Computed values

Al3 Ru2 (space group No. 139) / r2SCAN / DOS_bulk(E<sub>F</sub>) 0.234 states/(eV atom)